{"formula": "bixbyite In2O3", "sg": "Ia-3", "case": "complex formed by a gallium atom occupying an indium lattice site and a nitrogen atom occupying an oxygen lattice site, charge +2, C1 symmetry, local vibrational mode: the highest of 2, mainly a stretch of O-N", "xc": "r2SCAN", "remark": "its lab check passed, but had no case like this", "change in harmonic vibrational frequency on ¹⁵N labelling of the ¹⁴N atom of the defect [cm-1]": -18.1, "Δω_harm (¹⁶O → ¹⁸O at an O site 1.37 Å from the defect N) [cm-1]": -28.4}
{"formula": "c-BN", "case": "boron interstitial, charge 0, C2v symmetry, local vibrational mode: the highest of 3, mainly a stretch of N-B", "xc": "r2SCAN", "¹¹B→¹⁰B isotope shift of the harmonic frequency for the defect's B atom [cm-1]": 48.4, "isotopic shift in harmonic frequency on replacing ¹⁴N with ¹⁵N at a site 1.27 Å from the defect's B [cm-1]": -26.8}
{"formula": "4H-SiC", "sg": "P6_3mc", "case": "complex formed by a magnesium atom occupying a silicon lattice site and a vanadium atom occupying a silicon lattice site, 4H polytype, charge -2, C1 symmetry, local vibrational mode: the 3rd highest of 4, mostly of atoms other than the defect's Mg, in a phonon gap", "xc": "r2SCAN", "remark": "its lab check passed, but had no case like this", "²⁴Mg → ²⁶Mg isotope shift of the harmonic frequency (defect Mg atom substituted) [cm-1]": -1.7}
{"formula": "cubic Y2O3", "sg": "Ia-3", "case": "Hf on Y's site next to interstitial O, charge -2, C1 symmetry, local vibrational mode: the 3rd highest of 3, mostly of atoms other than the defect's O", "xc": "r2SCAN", "remark": "its lab check passed, but had no case like this; may lie within the host's longitudinal optical band", "harmonic ¹⁶O → ¹⁸O isotope shift for the defect O atom [cm-1]": -0.8}
{"formula": "wurtzite ZnO", "sg": "P63mc", "case": "Ag on Zn's site next to Al on Zn's site, charge +1, C1 symmetry, local vibrational mode: the highest of 8, mainly a stretch of O-Al", "xc": "r2SCAN", "remark": "its lab check passed, but had no case like this", "Δω_harm (¹⁶O → ¹⁸O at an O site 1.75 Å from the defect Al) [cm-1]": -24.6}
{"formula": "2H-MoS2", "sg": "P63/mmc", "case": "C on S's site next to Cl on S's site, 2H polytype, at the measured lattice, charge 0, C3v symmetry, local vibrational mode: the 2nd highest of 2", "xc": "r2SCAN", "Δω_harm (¹²C→¹³C at defect C) [cm-1]": -20.8}
{"formula": "monoclinic HfO2", "sg": "P21/c", "case": "Si on Hf's site next to Ti on Hf's site, charge -1, C1 symmetry, local vibrational mode: the 3rd highest of 3, mainly a stretch of O-Si", "xc": "r2SCAN", "remark": "its lab check passed, but had no case like this; may lie within the host's longitudinal optical band", "Δω_harm (²⁸Si→³⁰Si at defect Si) [cm-1]": -7.8, "Δω_harm (¹⁶O → ¹⁸O at an O site 1.66 Å from the defect Si) [cm-1]": -25.9}
{"formula": "wurtzite AlN", "case": "complex formed by a titanium atom occupying an aluminum lattice site and the hydrogen interstitial, charge -1, Cs symmetry, local vibrational mode: the highest of 3, mainly a stretch of Ti-H", "xc": "r2SCAN", "deuterium isotopic shift Δν in the harmonic approximation (D substituted for the defect H) [cm-1]": -530.4, "harmonic isotopic frequency ratio ω_H/ω_D (D substituted for the H atom of the defect)": 1.400}
{"formula": "zinc-blende GaAs", "case": "complex formed by a boron atom occupying a gallium lattice site and an oxygen atom occupying an arsenic lattice site, charge -1, Cs symmetry, local vibrational mode: the highest of 4, mainly a stretch of O-B", "xc": "r2SCAN", "¹¹B→¹⁰B isotope shift of the harmonic frequency for the defect's B atom [cm-1]": 39.1, "harmonic ¹⁶O → ¹⁸O isotope shift for the defect O atom [cm-1]": -29.4}
{"formula": "CuAu-I ordered InGaAs2", "sg": "P-4m2", "case": "Si on In's site next to a vacancy of In, In and Ga in alternate (001) planes (the real alloy is mostly random), charge -2, Cs symmetry, local vibrational mode: the 2nd highest of 3", "xc": "r2SCAN", "Δω_harm (²⁸Si→³⁰Si at defect Si) [cm-1]": -9.5}
{"formula": "wurtzite GaN", "sg": "P6_3mc", "case": "complex formed by a sulfur atom occupying a nitrogen lattice site and a nitrogen-site vacancy, charge 0, Cs symmetry, local vibrational mode: the 2nd highest of 3, in a phonon gap", "xc": "r2SCAN", "remark": "its lab check passed, but had no case like this; the structure may be metastable in r2SCAN", "isotopic shift of the harmonic frequency on replacing the defect's ³²S with ³⁴S [cm-1]": -8.5}
{"formula": "C", "sg": "Fd-3m", "case": "interstitial C next to interstitial H, charge 0, Cs symmetry, local vibrational mode: the 7th highest of 7, mostly of atoms other than the defect's H and C", "xc": "r2SCAN", "Δω_harm (¹²C→¹³C at defect C) [cm-1]": -1.4}
{"formula": "2H-WSe2", "sg": "P63/mmc", "case": "Nb on W's site next to interstitial H, 2H polytype, at the measured lattice, charge 0, C2v symmetry, local vibrational mode: the 3rd highest of 4", "xc": "r2SCAN", "deuterium isotopic shift Δν in the harmonic approximation (D substituted for the defect H) [cm-1]": -232.6, "harmonic isotopic frequency ratio ω_H/ω_D (D substituted for the H atom of the defect)": 1.408}
{"formula": "ordered Hf0.5Zr0.5O2", "sg": "Pc", "case": "complex formed by a lanthanum atom occupying a zirconium lattice site and the hydrogen interstitial, polar orthorhombic phase, Hf and Zr in alternate (001) planes, charge 0, C1 symmetry, local vibrational mode: the 2nd highest of 2, a bend or wag of H across its bond to O", "xc": "r2SCAN", "Δω_harm (¹⁶O → ¹⁸O at an O site 0.97 Å from the defect H) [cm-1]": -2.1}
{"formula": "zinc-blende Si0.5Ge0.5", "sg": "F-43m", "case": "complex formed by a gallium atom occupying a silicon lattice site and the oxygen interstitial, an ordered alloy, charge -1, Cs symmetry, local vibrational mode: the 3rd highest of 3, in a phonon gap", "xc": "r2SCAN", "remark": "its lab check passed, but had no case like this", "harmonic ¹⁶O → ¹⁸O isotope shift for the defect O atom [cm-1]": -3.3}
{"formula": "diamond-cubic Ge", "sg": "Fd-3m", "case": "C on Ge's site next to P on Ge's site, at the measured lattice, charge -1, C3v symmetry, local vibrational mode: the highest of 2, 2-fold degenerate", "xc": "r2SCAN", "Δω_harm (¹²C→¹³C at defect C) [cm-1]": -24.8}